First-principles data

compound	case	method	remark	result
acid-promoted Si-O bond cleavage of Si(CH2OH)(OH)2-OSiH3 by H3O⁺ in aqueous solution, a cluster model for low-k dielectrics and silane monolayers	3 additional explicit water molecules, 1 M etchant, associative mechanism	LC-ωPBE-D3(BJ)/SMD//B3LYP-D4	this method missed its lab check; the change with temperature is unreliable; probably too high, as the hydronium must stay beside the bond	log₁₀(k_TST/s⁻¹) per bond (80 °C, [etchant] = 1 M) -0.9; log₁₀(k_TST/s⁻¹) per bond (160 °C, [etchant] = 1 M) -0.2
breaking of the Ti-O bond in a cluster model of TiO2, Ti(OH)3-OTi(OH)3, on reaction with F⁻ in the aqueous phase	+1 explicit H₂O, etchant 1 mol/L, metal coordinates the incoming group first	PBE0-D3(BJ)/SMD//B3LYP-D4	this method missed its lab check; the change with temperature is unreliable; the metal has fewer neighbors than in many solids, so may react far more easily than its film; the metal may hold too few waters; with so few waters the barrier may be far off; ωB97M-V's barriers on metals are below measured ones; forms with a further bridge, which can be much lower, were left out	log₁₀(k_TST/s⁻¹) per bond (80 °C, [etchant] = 1 M) 5.9